Calculated properties

TiBe8Sn7As12P4 [P1], (010) surface by r²SCAN (remark: may be polar) => surface energy 1.01 J/m2
ordered Mg0.8Zn0.2Se(001) surface [P21] by r²SCAN => surface energy 0.47 J/m2
Tb(SeO3)F [P21/m], (010) surface by r²SCAN (remark: perhaps lowered by a distortion) => surface energy 0.49 J/m2
lithium beryllium silicate(011) surface [Pc] by r²SCAN (remark: may be polar) => surface energy 1.04 J/m2